Simulation summary

Compound	Space group	System	Theory	Remark	Result	experimental value
Al3 Si2 Y2	No. 12	Zr-on-Y substitution, 1/8 substitution	r2SCAN+SOC	-	average DOS within approximately ±0.4 eV of the Fermi level 0.261 states/eV per atom	-
lithium hexafluorophosphate	No. 225	-	HSE06	-	computed minimum direct band gap 10.35 eV	-
InGaAl8As8Sb2	Pm	-	LAK	-	hole eff. mass (directional harmonic avg.) 0.280 m₀; alloy formation enthalpy from the R3m parent compounds InAl4As4Sb and GaAl4As4Sb -0.873 meV/atom	-
Mo4Rh2AlNi	P4/mmm	-	TM	-	average DOS within approximately ±0.4 eV of the Fermi level 0.753 states/eV per atom	-
cubic dicalcium stannide	No. 225	(311) surface plane, 11.3 Å thick	HSE06	-	computed E_g 0.00 eV	bulk Ca2Sn (PbCl2 type, Pnma): band gap = 0.9 eV
As1 Cu3 Se4	No. 121	Cl-on-Se substitution, 1/16 substitution	BEEF-vdW	-	average DOS within approximately ±0.4 eV of the Fermi level 0.413 states/eV per atom	-
Ge4 Ni3 Y2 Zn1	No. 115	In-on-Zn substitution, 1/4 substitution	MACE-MPA-0 (machine-learned potential)	-	substitutional energy 0.70 eV	-
H1 Se2 V1	-	neutral Se vacancy in a sheet, 48-site supercell, all Δμ = 0 relative to the elemental phases	vdW-DF-cx	doubtful: it includes the strain energy of another functional's geometry	energy of formation 1.86 eV	-